formula & case & functional & remark & stable charge with the Fermi level at the VBM of amorphous Si3N4 [e] & stable charge with the Fermi level at the CBM of amorphous Si3N4 [e] \\
\hline
substitutional As at a Si dangling-bond site back-bonded to three N atoms near the SiO$_2$/Si$_3$N$_4$ interface & 2.0 Å into the a-Si$_3$N$_4$ from interface 1 & r²SCAN & one site in one model; shallow levels aren't counted; the defect moves or rebonds away from this site & 0.00 & -2 \\